We ran r²SCAN+rVV10//rev-vdW-DF2 on the conversion of TiF4* + Si* to TiF3* + SiF* over Ti5Si3(0001) with a mixed Si–Ti termination (remark: this method puts whole depositions too far uphill; run without spin, with rev-vdW-DF2's change with spin added; the program warned about an electronic state) and found that its energy of reaction with all species adsorbed separately is 0.00 eV.
We ran RPBE//rev-vdW-DF2 on the reaction Al(Me-amd)Cl* → Al(Me-amd)* + Cl* on Al-terminated Ni2Al3(10-11) (Me-amd: N,N'-dimethylacetamidinate) (remark: this method puts whole depositions too far uphill) and found that its energy of reaction with all species adsorbed separately is 0.42 eV.
When the reaction Hf(N(CH3)2)2* + H* → Hf(N(CH3)2)* + HN(CH3)2* on Hf/N-terminated HfN(100) is calculated with RPBE//rev-vdW-DF2 (remark: this method puts whole depositions too far uphill), the energy of reaction with all species adsorbed separately is 1.65 eV.
When the reaction O-H* + O-GaCl2* → (O)2GaCl* + HCl (later ligand exchange; following O-H* + GaCl3 → O-GaCl2* + HCl; the grafted Ga is bonded to one O and one OH of the surface) on amorphous SiO2 surface with 4.1 OH groups per square nanometer (computational cell spanning 1.45 nm^2) is calculated with r²SCAN+rVV10 (remark: not checked against measurements; one patch of a glass that a learned potential made; other bonds change too), the reaction energy to the separated products is 1.92 eV, the reaction energy to the bound products, pre-desorption is 1.09 eV and the energy of desorption of the volatile reaction product is 0.84 eV.